According to PBEsol, K2PbTe4Zr (space group No. 10) (remark: without LO-TO splitting) has a highest phonon wavenumber at q = 0 (without LO–TO splitting) of 165 1/cm.